First-principles data

With B2GP-PLYP-D3(BJ)//ωB97X-D3(BJ), we obtain for the gas-phase dissociation Se(vinyl)Cl → SeCl + C2H3 (remark: not checked against measurements) a BDE(0 K) of 3.03 eV. With r²SCAN with semicore states, we obtain for an O atom (bonded to 1 In and 2 Ga at 1.82 to 2.25 Å) in InGaZnO4 (amorphous, quench rate = 270 K/ps) (melt-quench model no. 2, without defects) (remark: such values missed their lab check; a learned potential made the glass) a ¹⁷O quadrupolar coupling constant C_Q of 4.63 MHz. With rev-vdW-DF2, we obtain for the band of the umbrella of CH3 bonded to Si (mixed with the rock of CH3 bonded to N; 2 modes per cell) at the reacting site after the step O-H* + SiMe2(NMe2)2 → O-SiMe2(NMe2)* + HNMe2 on α-cristobalite SiO2(101) surface with 4.9 single silanol groups per nm² (1.6 nm² supercell) (remark: such values missed their lab check in r2SCAN+rVV10; the product may have lower forms) an intensity-weighted harmonic frequency ΣI_iω_i/ΣI_i of 1242 cm^-1. Calculations on the aqueous cleavage of the Ge-H bond of Ge(SiH3)2(OH)-H (a cluster model of SiGe) by HF2⁻ (3 further explicit waters, etchant at 1 mol/L, an alternative to the lowest path found, associative path) with PBE0-D3(BJ)/SMD//B3LYP-D4 (remark: this method missed its lab check; rough, as a constrained structure stands in for a saddle; ωB97M-V's barriers for Ge and SiGe are far above those from measured etch rates) yield a Gibbs free energy barrier at 25 °C (largest rise from the reactants or any preceding minimum) of 111.5 kJ/mol. With ωB97M-V//ωB97X-D3(BJ), we obtain for e + ZrH2F2 → H + ZrHF2+ + 2e (dissociative ionization, gas phase) (remark: not checked against measurements) a thermodynamic energy threshold E_thr at 0 K of 10.84 eV. With RPBE//r²SCAN+rVV10, we obtain for the reaction Mo(MeCp)(CO)2(NO) → C8H6MoNO3* + H* (by C-H scission; Mo(MeCp)(CO)2(NO) = dicarbonyl(methylcyclopentadienyl)(nitrosyl)molybdenum) on clean platinum (111) surface (1.07 nm² surface unit cell) (remark: r2SCAN+rVV10 missed its lab check on barriers; its electronic state is in doubt) an Ea from the adsorbed state of 1.13 eV and an energy of the transition state with respect to the separated reactants of 0.57 eV. Calculations on AlMe2(OiPr) adsorbed on bare W(110) (molecular adsorbate, areal density 0.88 nm⁻²) with vdW-DF2 (remark: at best metastable, as a reacted form is lower in r2SCAN+rVV10) yield a shortest O(adsorbate)-W(surface) bond length of 2.15 Å. Calculations on the etch step PF3(g) → F (on 1 Al) + PF2 (on 1 Al and 1 O) (PF3 breaking its P-F bond) on bare α-Al2O3(0001) (1.37 nm² cell) with transition-state theory on r²SCAN+rVV10 (remark: not checked against measurements) yield a base-10 logarithm of the reaction rate in s⁻¹ per unoccupied site, starting from the gaseous reactant at 1 Torr and 600 °C of 3.5, a log₁₀ of the surface reaction rate constant k (s⁻¹) from the adsorbed state at 25 °C of 7.0, a log₁₀ of the surface reaction rate constant k (s⁻¹) from the adsorbed state at 250 °C of 9.0 and a log₁₀ of the surface reaction rate constant k (s⁻¹) from the adsorbed state at 600 °C of 10.1. With DFT-PBEsol, we obtain for hcp Zn (remark: not checked against measurements) an electron-phonon coupling strength λ of 0.410, a λtr (∥ a) of 0.339, a transport electron-phonon coupling constant λtr along c of 0.585 and an ω_log of 11.0 meV. As measured, Zn (P63/mmc) has an electron–phonon coupling constant of 0.37 (recommended thermodynamic lambda). Calculations on cleavage of the SiH3CHSiH3–H bond in gas-phase CH2(SiH3)2 (parent molecule: 1,3-disilapropane) with CCSD(T)//ωB97X-D3(BJ) (remark: not checked against measurements) yield a BDE(0 K) of 4.20 eV. With LAK on r²SCAN geometries, we obtain for an O atom (bonded to 2 In and 1 Ga at 1.98 to 2.10 Å) in amorphous 2:2:1 indium-gallium-zinc oxide (melt-quench model no. 2, without defects) (remark: such values missed their lab check; a learned potential made the glass) a ¹⁷O quadrupolar coupling constant C_Q of 5.32 MHz. Calculations on neutral Ge–Si bond hydrolysis in GeHF2–SiH3 (SiGe cluster model) in water (+3 explicit H2O, pure H2O, associative) with ωB97M-V/SMD//B3LYP-D4 (remark: this method missed its lab check) yield an electronic energy of the pre-reaction complex with respect to the separated reactants of -28.7 kJ/mol, an Eel(TS1) − Eel(separated reactants) for Ge–O bond formation with H transfer of 17.8 kJ/mol, an electronic energy of the intermediate adduct with respect to the isolated reactants of -17.7 kJ/mol, an E_elec(TS2, Ge–Si breaking and H transfer) − E_elec(separated reactants) of 129.7 kJ/mol and an Eel(product complex) − Eel(separated reactants) of -49.0 kJ/mol. With r²SCAN+rVV10//rev-vdW-DF2, we obtain for CHNH(ads) → CH(ads) + NH(ads) on Si-terminated t-MoSi2(112) (remark: not checked against measurements; the surface itself rearranges) a ΔE_rxn (species adsorbed separately) of -1.40 eV. With PBEsol on HSE06 geometries, we obtain for the model's 5 O atoms bonded to two Hf in the amorphous HfO2 in a stack of Ge(001)–HfO2 interface (remark: atoms' shifts narrowly missed their lab check; one small model of the interface) an average initial-state O 1s core-level shift relative to the mean binding energy inside the amorphous HfO2 of -0.45 eV, a minimum initial-state O 1s core-level shift relative to the mean line inside the amorphous HfO2 of -0.78 eV and a maximum initial-state O 1s XPS chemical shift, measured from the mean peak position inside the amorphous HfO2 of -0.14 eV. Calculations on HNMe2 adsorbed on fluorinated β-Ga2O3(010), with 2.9 terminal F and 8.7 bridging F per nm² (molecular adsorbate, areal density 0.73 nm⁻²) with RPBE-D3//r²SCAN+rVV10 (remark: not checked against measurements; the surface is metastable, as it has a lower form) yield an E_ads (negative for stable adsorption) of -1.91 eV. With rev-vdW-DF2, we obtain for CN* on C-precovered Rh(111), 4.0 C nm⁻² (1.01 nm² surface supercell) (remark: this method missed its lab check on clean surfaces; the layer rearranges into a higher form than its reference, and a lower one may exist) a formation energy (gas-phase references: CH4, NH3, H2) of 2.62 eV and an adsorption energy difference from the bare surface (positive if weaker) of 0.41 eV. Calculations on an O atom (neighbours In at 2.02 Å (which has 5 O), In at 2.09 Å (5 O), In at 2.10 Å (3 O); 2.88 Å from the defect) at an O vacancy (charge 0; the missing O was bonded to 1 In and 2 Zn; nearest metals In at 1.7 Å, Zn at 1.7 Å, Zn at 2.6 Å, In at 3.5 Å and In at 3.6 Å) in amorphous In-Zn oxide (In:Zn = 5:1) with DFT-r2SCAN (remark: such values missed their lab check; a learned potential made the glass) yield a ¹⁷O quadrupolar coupling constant C_Q of 5.48 MHz and an electric-field-gradient (EFG) asymmetry η of 0.36. With DD-PBE0 + transition-state theory with r²SCAN prefactors, we obtain for O-site vacancy in 1:2 In:Zn amorphous oxide (cation atomic ratio) (model 2 (156 atoms/cell)) (remark: a learned potential made the glass; not checked against measurements; corrected for the glass's own relaxation) a log10 D (cm²/s) at 100 °C, q = +2 of -16.1, a log10 D (cm²/s) at 200 °C, q = +2 of -12.8, a log10 D (cm²/s) at 300 °C, q = +2 of -10.6 and a log10 D (cm²/s) at 400 °C, q = +2 of -9.2. Calculations on O randomly substituted for N in W2N (I41/amd) (concentration 9% on the nitrogen sublattice, 3.1 per 100 sites overall) with DFT-PBEsol yield a g(EF), electronic density of states per atom at the Fermi level of 0.57 states/(eV atom). With scalar-relativistic Hartree-Fock, we obtain for an isolated pair of neutral Si and K atoms (lowest electronic state found, relative to the separate atoms) (remark: not checked against measurements) a pair interaction energy at an interatomic distance of 0.45 Å of 890.5 eV, a pair interaction energy at an interatomic distance of 0.5 Å of 662.9 eV, a pair interaction energy at an interatomic distance of 0.6 Å of 396.9 eV, a pair interaction energy at an interatomic distance of 0.7 Å of 258.9 eV, a pair interaction energy at an interatomic distance of 0.8 Å of 178.9 eV and a pair interaction energy at an interatomic distance of 0.9 Å of 125.8 eV. With DFT-HSE06, we obtain for V(Y) in bixbyite Y2O3 (most stable geometry for each charge state) (remark: not checked against measurements) a ΔEf (q = -3, EF = E_VBM) at a hydrostatic volume change ΔV/V0 = -1.5% of 194 meV, a ΔEf (q = -3, EF = E_VBM) at a hydrostatic volume change ΔV/V0 = +1.5% of -203 meV, a formation energy relative to the unstrained crystal at -2% biaxial strain in the (001) plane, most stable orientation, defect charge -3, Fermi energy at the valence band edge of 108 meV, a formation energy relative to the unstrained crystal at +2% biaxial strain in the (001) plane, most stable orientation, defect charge -3, Fermi energy at the valence band edge of -495 meV, a change in defect formation energy at -1% strain under uniaxial stress along [110] for charge state -3, most favorable orientation, Fermi level at the VBM of -12 meV and a change in defect formation energy at +1% strain under uniaxial stress along [110] for charge state -3, most favorable orientation, Fermi level at the VBM of -127 meV. With DFT-HSE06, we obtain for wurtzite ZnO with Cd on 16.7% of the cation sites (stress-free, one quasi-random Zn40Cd8O48 cell, single domain) (remark: the same calculation in r2SCAN+rVV10 missed its lab check) a d33 piezoelectric coefficient of 12.2 pm/V, a d31 piezoelectric coefficient of -5.8 pm/V, a d15 piezoelectric coefficient of -11.6 pm/V and a d33,f piezo coefficient of a clamped thin film (c-axis direction) of 6.18 pm/V. Calculations on the elementary step CNH2* → NH2* + C* on RhAl(110) with mixed Al/Rh termination with optB88-vdW//rev-vdW-DF2 (remark: the same calculation in rev-vdW-DF2 missed its lab check) yield a barrier height from the adsorbed reactant to the transition state of 1.57 eV. Calculations on InAs (F-43m) at a substitutional Te doping level of 2.8×10²⁰ cm⁻³ (As-site dopant fraction x = 1.56%) (neutral dopants in a periodic supercell, lattice constants fixed at the undoped r2SCAN+rVV10 values, without SOC) with DFT-r2SCAN (remark: not checked against measurements) yield a band velocity at the Fermi surface normalized to the undoped band's (corrected for the dopant array's band folding) of 1, a Bloch character of the unfolded band at the Fermi energy of 99 %, a Te band character at EF of 0.8 % and a host band weight on the substitution site before doping (at the Fermi surface) of 0.6 %. Calculations on the reaction CH3NC* + O* → CH2NC* + OH* on Mo(110) with r²SCAN+rVV10//rev-vdW-DF2 (remark: the same calculation in rev-vdW-DF2 missed its lab check) yield an E_act vs. separately adsorbed reactants of 1.86 eV. Calculations on an In atom (with a share of the trapped electrons; neighbours O at 2.10, 2.13, 2.19 and 2.21 Å; nearest metal Zn at 2.91 Å; 2.13 Å from the defect) at an O vacancy holding one H (charge -1; as H on metal; the missing O was bonded to 4 In; nearest metals In at 1.9 Å, In at 2.1 Å, In at 2.3 Å, In at 2.6 Å and Zn at 3.1 Å) in a-In-Zn-O (cation ratio In:Zn = 1:1) with HSE06 on r²SCAN geometries (remark: such values missed their lab check, which had only other elements; a learned potential made the glass; it may ionize in a larger cell; metals trap two of the electrons, and in HSE06 such forms are almost never as stable as charge +1) yield a ¹¹⁵In nuclear quadrupole coupling constant (C_Q) of -63 MHz and an electric-field-gradient (EFG) asymmetry η of 0.32. With PBE0-D3(BJ)//ωB97X-D3(BJ), we obtain for electron-impact dissociative attachment of YH2(OH) gas forming YH(OH) and H⁻ (remark: not checked against measurements) a thermodynamic energy threshold E_thr at 0 K of 2.26 eV. Calculations on (cyclopentadienyl)tris(dimethylamido)hafnium adsorbed on bare C54-TiSi2(001) (1.57 nm² cell) with transition-state theory on optB88-vdW//r²SCAN+rVV10 (remark: not checked against measurements; the adsorbed molecule has a nearly broken bond; the slab has a lower form) yield an Ea(molecular desorption, 250 °C) in the Arrhenius rate law of 2.20 eV, a log10 of the first-order rate constant for molecular desorption in s⁻¹ at 150 °C of -4.2, a log10 of the first-order rate constant for molecular desorption in s⁻¹ at 250 °C of 0.8, a log10 of the first-order rate constant for molecular desorption in s⁻¹ at 350 °C of 4.2 and a log10 of the first-order rate constant for molecular desorption in s⁻¹ at 450 °C of 6.6. Calculations on gaseous GeH4 (name: germane) with binary-encounter-Bethe (BEB) theory on Hartree-Fock orbitals with an ωB97M-V threshold (remark: not checked against measurements) yield a total electron impact ionisation cross-section at 15 eV of 0.997 Å², a total electron impact ionisation cross-section at 20 eV of 2.48 Å², a total electron impact ionisation cross-section at 30 eV of 4.33 Å², a total electron impact ionisation cross-section at 50 eV of 5.38 Å², a total electron impact ionisation cross-section at 70 eV of 5.35 Å² and a total electron impact ionisation cross-section at 100 eV of 4.91 Å². With DFT-r2SCAN, we obtain for Ir(i) in beta-Si3N4 (μ_tot(q = -2) = 1 μB, μ_tot(q = -3) = 0 μB, q = -3 in a metastable atomic configuration) (remark: one charge is never the lowest (negative U)) a mass-weighted displacement ΔQ between charge states -2 and -3 of 0.94 amu^½ Å and a maximum ionic displacement between the -2 and -3 charge states of 0.07 Å. Calculations on a Si atom (bonded to 2 O at 1.59 to 1.61 Å, 1 Cl at 2.10 Å and 1 Si at 2.38 Å; bonded to the added Cl; 0.6 Å into the Si from the interface) at a regular Si-Si bond with added H and Cl (charge 0; 1.0 Å into the Si from the interface) in a stack of model 2 of the SiO2/Si(001) interface with r²SCAN ΔSCF on HSE06 geometries (remark: atoms' shifts narrowly missed their lab check; one small model of the interface; the frozen core made Si's shifts 12% too large in test molecules) yield a Si 2p XPS chemical shift from the mean binding energy inside the defect-free silicon of 2.75 eV. Calculations on Re3B (Cmcm) (r2SCAN structure, axes a < c < b) with r²SCAN + Boltzmann transport with a constant mean free path (remark: not checked against measurements) yield a [ρ(B) − ρ(0)]/ρ(0) (orbital, B ⊥ J, mean of three axes, Bλ = 100 T nm) of 2.2 %, a [ρ(B) − ρ(0)]/ρ(0) (orbital, B ⊥ J, mean of three axes, Bλ = 1000 T nm) of 39 %, a three-axis-averaged longitudinal orbital magnetoresistance at Bλ = 100 T·nm of 1.1 % and a three-axis-averaged longitudinal orbital magnetoresistance at Bλ = 1000 T·nm of 17 %.